compound; space group; case; functional; electron affinity by HSE06 at the most stable face [eV]
VTi2GaO8; Pc; (010) surface plane; HSE06, with the vacuum from r2SCAN+rVV10; 6.12